Simulation summary

r²SCAN on HSE06 geometries predicts that a vacancy on the N sublattice adjacent to Si incorporated on the B sublattice in h-boron nitride (at the measured lattice, charge -1, spin 1/2, about C2 symmetry, nucleus: B with 3 N at 1.45 to 1.48 Å, 3.58 Å from the atom with the most spin) (remark: in a test radical the isotropic part was over 25% off the all-electron value) has a ¹¹B isotropic HFCC of 1.45 MHz and an A_dip(¹¹B) (A∥ = A_iso + 2A_dip) of 1.13 MHz.